DFT results

Formula & Symmetry & Method & Calculated smallest direct gap [eV] & Hole mass (harmonic mean over directions) [m_e] \\
\hline
C5H5NO & P41212 & HSE06+D3 & 4.360 & 4.332 \\